Cs2PS4 (P21/m) / r²SCAN+rVV10 / bare plasma frequency ω_pl 2.47 eV / root-mean-square Fermi velocity 10.2 ×10⁵ m/s / resistivity–mean free path product (ρλ) 81.6 ×10⁻¹⁶ Ω m² / minimum plasma energy ħω_p 0.03 eV / maximum plasma frequency 4.28 eV / product of bulk resistivity and mean free path (ρ_0λ) along the optimal axis 27.2 ×10⁻¹⁶ Ω m²
NbScP (Pnma, orthorhombic) / r2SCAN / bare plasma frequency ω_pl 2.90 eV / root-mean-square Fermi velocity 3.60 ×10⁵ m/s / resistivity–mean free path product (ρλ) 21.7 ×10⁻¹⁶ Ω m² / minimum plasma energy ħω_p 2.20 eV / maximum plasma frequency 3.37 eV / product of bulk resistivity and mean free path (ρ_0λ) along the optimal axis 15.1 ×10⁻¹⁶ Ω m²
primitive tetragonal Rh4LuB4 / r2SCAN / bare plasma frequency ω_pl 3.79 eV / root-mean-square Fermi velocity 3.74 ×10⁵ m/s / resistivity–mean free path product (ρλ) 13.9 ×10⁻¹⁶ Ω m² / minimum plasma energy ħω_p 3.47 eV / maximum plasma frequency 3.94 eV / product of bulk resistivity and mean free path (ρ_0λ) along the optimal axis 13.3 ×10⁻¹⁶ Ω m²
Zn11RhSr (C2/m, monoclinic) / r2SCAN / bare plasma frequency ω_pl 4.80 eV / root-mean-square Fermi velocity 6.20 ×10⁵ m/s / resistivity–mean free path product (ρλ) 14.6 ×10⁻¹⁶ Ω m² / minimum plasma energy ħω_p 3.66 eV / maximum plasma frequency 5.54 eV / product of bulk resistivity and mean free path (ρ_0λ) along the optimal axis 11.9 ×10⁻¹⁶ Ω m²